Calculated properties

formula, space group, system, theory, density of states within about 0.2 eV of the Fermi level [states/eV per atom]
tetragonal VGe2 (vanadium digermanide), "I4/mmm, No. 139", "(100)-oriented surface, 4.9 Å thick film", WC, 0.790